Q: What does r²SCAN on HSE06 geometries give for Pt at an interstitial site in 4H-SiC (P63mc, No. 186) (4H polytype, charge +1, spin 1/2, about C1 symmetry, nucleus: Pt with 3 C at 1.93 to 2.18 Å and 4 Si at 2.14 to 2.53 Å, part of the defect, 1.93 Å from the atom with the most spin) (remark: transition-metal guests' couplings missed their lab check; the orbital term is left out, and may be large; in a test radical the isotropic part was over 25% off the all-electron value)?
A: The anisotropic ¹⁹⁵Pt hyperfine coupling constant b (A∥ = a + 2b) is -79.2 MHz.